Crystal & System & Method & IAO net charge q(Mn) [e] & Mean intrinsic atomic orbital charge per malonate ligand [e] & Mean IAO fragment charge per aquo ligand [e] & Intrinsic atomic orbital (IAO) charge of the most positive hydrogen [e] & Mn atomic spin density \\
\hline
[Mn(C3H2O4)2(H2O)2]²⁻(aq) & octahedral, sextet, ligand bound by 4 carboxyl O; ligand, in any protonation state: malonate & ωB97M-V/SMD//B3LYP-D4 with no outer waters & 1.42 & -1.77 & 0.06 & 0.426 & 4.78 \\